crystal	case	functional	remark	net s spin on the atom (in its PAW sphere) [electrons]	net p spin on the atom (in its PAW sphere) [electrons]
low-density non-crystalline InGaZnO4 (mass density 5.24 g/cm³)	O atom (neighbours Ga at 1.82 Å (which has 4 O), In at 2.08 Å (4 O), In at 2.18 Å (6 O); 2.75 Å from the defect) at an O vacancy (charge +1; the missing O was bonded to 1 In, 1 Ga and 1 Zn; nearest metals In at 1.8 Å, Zn at 2.1 Å, Ga at 2.8 Å, In at 3.0 Å and Ga at 3.3 Å)	LAK on r2SCAN geometries	a learned potential made the glass; this form is never the stable one in HSE06	0.006	0.062